[r2SCAN meta-GGA] cubic Cu (Fm-3m), In-Pd complex formed by replacing two Cu atoms with one In and one Pd, 108-site supercell (remark: not checked against measurements; only an order of magnitude, with no vibrational entropy): log₁₀ K_pair at 100 °C (dilute-limit equilibrium ratio of pair concentration to the product of isolated-solute concentrations, all per host atom) = 2.4, log₁₀ K_pair at 400 °C (dilute-limit equilibrium ratio of pair concentration to the product of isolated-solute concentrations, all per host atom) = 2.0